Calculated properties

Al4GaN2P3 (I-4m2, tetragonal), (100) slab, film thickness 5.4 Å by HISS -> electron affinity 4.66 eV
ordered AlP0.4Sb0.6 (Imm2, orthorhombic), (100) slab, film thickness 6.2 Å by sX-LDA -> electron affinity 5.07 eV
Sn3S4Se2, neutral S-on-Se antisite in a sheet, 36-atom cell by HSE06 (remark: doubtful) -> electron affinity 4.91 eV
Bi2SrO6 (P63/mcm, hexagonal), (10-11) slab, film thickness 8.8 Å by rev-vdW-DF2 -> electron affinity 6.58 eV
AuGaS2 (Cc), (010) surface, 16.8 Å film by rev-vdW-DF2 -> electron affinity 4.40 eV
fergusonite gadolinium niobate, (010) slab, film thickness 11.0 Å by r²SCAN -> electron affinity 3.38 eV
ZrAl2PbO6 (P-3m1, trigonal), (10-10) slab, film thickness 11.9 Å by PBEsol -> electron affinity 3.12 eV
PtSn2VS8 (Cm, monoclinic), 2D slab, number of layers: 1 by r2SCAN+D3(BJ) (remark: doubtful) -> electron affinity 5.58 eV
LuLiTe2 (P-3m1, trigonal), (11-20) slab, film thickness 6.3 Å by HSE06 -> electron affinity 3.42 eV
ordered GaP0.5As0.5 (P21/m, monoclinic), (010) slab, film thickness 5.9 Å by HSE06 -> electron affinity 4.64 eV
InSbSe (Pm, monoclinic), 2D slab, 2-layer stack by rVV10 (remark: doubtful) -> electron affinity 3.92 eV
ordered Rb0.2K0.8F, (110) thin film, around 11 Å thick, {321} surface in the parent cubic setting by HSE06 -> electron affinity 0.81 eV
tungsten ditelluride (WTe2), 2D slab by TPSS -> electron affinity 3.65 eV
AlNaP2Se6, neutral V_Al defect in a sheet, 40-atom simulation cell by HSE06 -> electron affinity 6.16 eV
ordered Hg0.6Zn0.4Te (C2, monoclinic), (100) slab, film thickness 5.0 Å by HISS -> electron affinity 3.01 eV
Cu2HgIn2S5 (Cm), (010) surface, 5.9 Å film by PBEsol -> electron affinity 4.71 eV
PdRb2F3Br (Amm2, orthorhombic), (110) slab, film thickness 7.2 Å by r²SCAN (remark: doubtful: the cells may differ in a second way, such as a distortion that only some of them made, so their differences needn't come from the stated change) -> electron affinity 3.16 eV
NiRuTa2Si2 (R3m, rhombohedral), (11-20) slab, film thickness 8.1 Å by HISS -> electron affinity 4.27 eV
AlB2P2As (C2, monoclinic), (100) slab, film thickness 15.4 Å by vdW-DF3-opt1 -> electron affinity 4.53 eV
AgTlO2 (R-3m), (11-20) surface, 5.1 Å film by LDA -> electron affinity 5.43 eV
LaOH (F-43m), (110) surface, 6.0 Å film by r²SCAN -> electron affinity 1.03 eV
rubidium hexafluororuthenate(V) (RbRuF6) (R-3m, rhombohedral), (11-20) slab, film thickness 7.8 Å by HSE06 -> electron affinity 6.01 eV
CdCsAs (P4/nmm, tetragonal), (100) slab, film thickness 9.2 Å by PBEsol -> electron affinity 2.52 eV
MgSn4ZnO6, neutral Sn vacancy (site 1 of 4) in a sheet, 36-atom cell by r2SCAN+D3(BJ) (remark: doubtful) -> electron affinity 4.38 eV
chalcopyrite AgGaS2 (I-42d), (110) surface, 16.0 Å film by HSE06@PBE -> electron affinity 4.09 eV
NiY2BaO5 (Immm, orthorhombic), (100) slab, film thickness 7.5 Å by r²SCAN (remark: not the ground state) -> electron affinity 1.86 eV
ReZrS4, 2D slab by HSE06 -> electron affinity 5.79 eV
germania (GeO2), (001) thin film, roughly 10 Å in thickness, outermost O sites occupied by Se by r²SCAN -> electron affinity 4.55 eV
CdMg5S6, (010) thin film, around 11 Å thick, {110} surface in the parent cubic setting by LDA -> electron affinity 3.83 eV
Hg3STe2 (I-4m2, tetragonal), (100) slab, film thickness 4.5 Å by HSE06 -> electron affinity 3.87 eV
ordered Ga0.5Al0.5BP2 (Cm, monoclinic), (010) slab, film thickness 3.5 Å by optB88-vdW -> electron affinity 4.28 eV
tetragonal calcium chloride, (101) slab, film thickness 13.9 Å by mBEEF -> electron affinity 2.02 eV